AlN (wurtzite), Be content 8.33% and Sn content 8.33% of cation sites, cell and ions relaxed to zero stress, one Al40Be4Sn4N48 SQS cell, single ferroelectric domain; HSE06 (remark: not checked against measurements); e33: 1.61 C/m²; e31: -0.59 C/m²; e15: -0.31 C/m²; e31,eff of a substrate-clamped thin film: -1.09 C/m²
vacancy-compensated Ca-doped Pca2₁ HfO2, Ca on 3.12% of cation sites and vacancies on 1.56% of O sites, film orientation (001), biaxial strain -1%, one Hf31CaO63 SQS, switching path: uniform, via tetragonal; r2SCAN+rVV10 (remark: not checked against measurements); transition-state energy for polarization switching, relative to the initial polar state: 68.7 meV per formula unit; total energy change on polarization reversal with the dopant configuration frozen: 19.5 meV per formula unit; ferroelectric polarization Ps along c, half of the total reversal 2P_s: 52.4 μC cm⁻²
gaseous SiO, name: silicon monoxide; binary-encounter-Bethe (BEB) theory on Hartree-Fock orbitals with an ωB97M-V threshold (remark: not checked against measurements); Maxwellian electron-impact ionization rate coefficient at Te = 2 eV: 7.7e-17 m³/s; Maxwellian electron-impact ionization rate coefficient at Te = 3 eV: 7.8e-16 m³/s; Maxwellian electron-impact ionization rate coefficient at Te = 5 eV: 5.7e-15 m³/s; Maxwellian electron-impact ionization rate coefficient at Te = 10 eV: 3.1e-14 m³/s
gas-phase dissociative ionization e⁻ + Mo(O)Me → MoMe⁺ + O + 2 e⁻; PBE0-D3(BJ)//ωB97X-D3(BJ) (remark: not checked against measurements); reaction threshold energy from thermochemistry at 0 K: 13.15 eV
Ru(Me-amd)2 adsorbed on Ru(10-15), Me-amd: N,N'-dimethylacetamidinate; r2SCAN+rVV10//rev-vdW-DF2 (remark: the same calculation in rev-vdW-DF2 missed its lab check); formation energy (reference phases: Ru(s), CH4(g), NH3(g), H2(g)): 5.59 eV
SiO2/4H-SiC stack with (0001) and (000-1) interfaces (model 3), Si atom (bonded to 3 C at 2.00 to 2.02 Å; 0.0 Å from the defect's centre; 0.4 Å into the 4H-SiC from the interface at the Si face (0001) of 4H-SiC) at a Si dangling bond (backed by three C) (charge -1; 0.4 Å into the 4H-SiC from the interface at the Si face (0001) of 4H-SiC) in a stack; PBEsol ΔSCF on HSE06 geometries (remark: atoms' shifts narrowly missed their lab check; one small model of the interface; the frozen core made Si's shifts 12% too large in test molecules); Si 2p core-level shift relative to the same atom in the defect-free structure: -1.88 eV; initial-state Si 2p binding energy shift relative to the same atom in the defect-free structure: -1.56 eV; Si 2p chemical shift due to final-state effects, relative to the same atom in the defect-free system: -0.32 eV
boron nitride (F-43m), N-site Cl, q = +1, 1 unpaired spin, without phonon-carrier scattering; HSE06 (partly with r2SCAN force constants) + T-matrix and Boltzmann transport (remark: the same calculation in r2SCAN missed its lab check on dopants that give free carriers; the defect's scattering is probably a little low; leaves out scattering by the defect's spin or reorientation); defect concentration giving ΔκL/κL,0 = −10% at 300 K: 4.9e+18 cm^-3; defect concentration giving ΔκL/κL,0 = −50% at 300 K: 9.1e+19 cm^-3
ordered Sc0.125Al0.875N (Cm), Al-site Zn, atomically ordered alloy, substitution at the 2a Wyckoff site, 4 neighbouring N atoms, average site–N distance 1.91 Å; HSE06; nearest-neighbour Zn–N distance, charge state 0: 2.01 angstrom; distance of the Zn atom from the lattice site, charge 0: 0.14 angstrom; nearest-neighbour Zn–N distance, charge state -1: 2.01 angstrom; distance of the Zn atom from the lattice site, charge -1: 0.04 angstrom
O-site Cl dopant in a-Ga2O3, charge -1, as a chloride ion, with two electrons trapped near it, with Cl bonded to Ga at 2.33 Å; r2SCAN (remark: a learned potential made the glass; the ion has left its site, so it's more like an interstitial near a neutral vacancy); highest harmonic LVM wavenumber of the defect in a rigid host: 299 1/cm; net Bader charge of that chlorine atom: -0.71 e
tetragonal (P42/nmc) Hf0.5Zr0.5O2:Al with Al at a cation-site fraction of 6.25% and compensating V_O at an O-site fraction of 1.56%, epitaxially strained to the (111) plane of the polar phase at +2% biaxial strain, in its own lowest-energy orientation, single Hf15Zr15Al2O63 SQS; LDA (remark: not checked against measurements; the tetragonal cell is distorted, and is tetragonal only on average); mean electronic dielectric constant: 5.19
hcp Ru(0001) / L12 Al3Sc(111) junction, lower crystal first, 13:3 ratio of surface cells, max. strain 1.3%, 16° between close-packed directions of adjacent crystals; r2SCAN + Landauer transport (remark: this method missed its lab check on sharp joins of pure metals; an idealized interface); RA: 1.52 fΩ m²; electron reflection coefficient R (mean), bottom Ru side incidence: 78.1 %; average electron reflection probability on incidence from the upper Al3Sc: 33.0 %; conductance per area from the Landauer formula: 0.3658 ×10¹⁵ S/m²
gas-phase reaction Pd(iPr-amd)2 + H2O → Pd(OH)(iPr-amd) + HiPr-amd, iPr-amd: N,N'-diisopropylacetamidinato; ωB97M-V//PBE0-D3(BJ) (remark: not checked against measurements); reaction enthalpy at 298 K: 108.7 kJ/mol; reaction free energy at 298 K and 1 bar: 87 kJ/mol; reaction free energy at 500 K and 1 bar: 72 kJ/mol; reaction free energy at 700 K and 1 bar: 56 kJ/mol
amorphous Al2O3 (7.2 OH/nm²), etch step *Al + *OH + HF(g) + NH3(g) → *Al-F + H2O(g) + NH3(g) (HF turning OH into H2O, with NH3 as the proton's relay), 1.11 nm² slab cell; ωB97M-V//r2SCAN+rVV10 (remark: not checked against measurements; a barrierless path may exist; one patch of a glass that a learned potential made; the surface is metastable, as it has a lower form); ΔE‡ relative to the adsorbed state: 0.32 eV; saddle-point energy relative to the separated reactants: -1.21 eV; reverse activation barrier relative to the adsorbed products: 0.49 eV; overall barrier height with desorption, max(Ej − Ei) for state j after state i: 1.07 eV
Mn substituting for Si at the (011) twin boundary in C54 TiSi2, substituting for Si 1.1 Å from the boundary plane, one solute atom per 1.13 nm², with a the shortest axis and c the longest; r2SCAN (remark: not checked against measurements); E_seg vs. substitutional solute in bulk TiSi2 (E_seg < 0: segregation favored): -0.31 eV
H_i point defect near the interface of a-Al2O3 on a-InGaZn4O7, on the a-Al2O3 side, 4.5 Å from interface 1, bonds: 1 O at charge +1, 2 Al at charge -1; HSE06 (remark: one site in one model; this method missed its lab check); isotropic 1H hyperfine splitting constant of the atom bearing the most spin density, in the 0 charge state: 1399.6 MHz
zinc-blende Si0.5Ge0.5 (F-43m), Ge vacancy, an ordered alloy, charge -3, spin 1/2, about C2v symmetry, nucleus: Ge with 4 Si at 2.41 to 2.56 Å, 2.56 Å from the atom with the most spin, mean of 2 alike; PBEsol on HSE06 geometries (remark: a lower, rearranged state exists; the state is in doubt); net unpaired spin inside the atomic Voronoi polyhedron: 0.065 electrons
bare (110)-oriented tungsten surface, ordered monolayer of the amine C8H19N (R-NH2 → RNH2*, R = octyl), Γ = 4.72 molecules nm⁻², 1/cell; optB88-vdW on rev-vdW-DF2 geometries (remark: not checked against measurements; noisy by about 0.05 eV); WF of the uncoated surface: 5.07 eV
amorphous 5:1:3 indium-gallium-zinc oxide, O atom (bonded to 3 In and 1 Zn at 2.11 to 2.35 Å), undefected host, quenched structure no. 1; r2SCAN with semicore states (remark: such values missed their lab check; a learned potential made the glass); ¹⁷O NMR quadrupolar coupling parameter C_Q: 3.82 MHz
neutral P atom interacting with a neutral Tl atom in vacuum, different orbitals for different spins, lowest state found; scalar-relativistic LDA (remark: unlike r2SCAN's); number of unpaired electrons (nα − nβ) at r = 0.4 Å: 0.00; number of unpaired electrons (nα − nβ) at r = 0.45 Å: 0.00; number of unpaired electrons (nα − nβ) at r = 0.5 Å: 0.00; number of unpaired electrons (nα − nβ) at r = 2 Å: 0.00
neutral Sr atom interacting with a neutral La atom in vacuum, collision: head-on, energy: CM frame, electronic state: lowest found; scalar-relativistic LDA (remark: not checked against measurements); minimum internuclear distance at a collision energy of 1 eV: 2.319 angstrom; minimum internuclear distance at a collision energy of 3 eV: 2.131 angstrom; minimum internuclear distance at a collision energy of 10 eV: 1.862 angstrom; minimum internuclear distance at a collision energy of 30 eV: 1.580 angstrom; minimum internuclear distance at a collision energy of 100 eV: 1.254 angstrom; minimum internuclear distance at a collision energy of 300 eV: 0.965 angstrom
amorphous InGaZnO4 generated with a cooling rate of 270 K/ps, O atom (bonded to 3 In and 1 Ga; 2.77 Å from the defect) at an O vacancy holding one H (charge -1; as H on metal; the missing O was bonded to 2 In and 1 Ga; nearest metals Zn at 1.5 Å, In at 1.9 Å, Zn at 2.1 Å, Zn at 2.6 Å and Ga at 3.0 Å); LAK on r2SCAN geometries (remark: such values missed their lab check; a learned potential made the glass; metals trap two of the electrons, and in HSE06 such forms are almost never as stable as charge +1; includes a lasting rearrangement of the glass); ¹⁷O NMR quadrupolar coupling parameter C_Q: -1.60 MHz
tungsten trioxide (P2_1/c), Li at an interstitial site; DD-RSH-CAM (remark: a lower state may be missing; a less sure level; this method missed its lab check); (0/+1) defect level above the top of the valence band: 3.42 eV; (0/+1) defect level below the bottom of the conduction band: 0.45 eV
the aqueous conversion of [Y(C2H5O7P2)(OH)(H2O)6]⁻ (square antiprismatic, singlet, ligand bound by 1 phosphoryl O, protonated at alcohol O and phosphoryl O) to [Y(C2H5O7P2)(OH)(H2O)4]⁻ (dodecahedral, singlet, ligand bound by 3 phosphoryl O, protonated at alcohol O and phosphoryl O), balanced by liquid water; ligand, in any protonation state: 1-hydroxyethane-1,1-diphosphonate; ωB97M-V/SMD//B3LYP-D4 with 12 explicit outer waters and a learned potential's vibrations (remark: not checked against measurements; unsure by about 10 kJ/mol); standard Gibbs energy change (ΔG°, 25 °C): 18.0 kJ/mol
reaction cyclo[CCHCHCHCH]* → CHCHCHCHC* on Ru/Si-terminated CsCl-type RuSi(110); rev-vdW-DF2 (remark: not checked against measurements; the surface itself rearranges); energy of reaction with all species adsorbed separately: 0.21 eV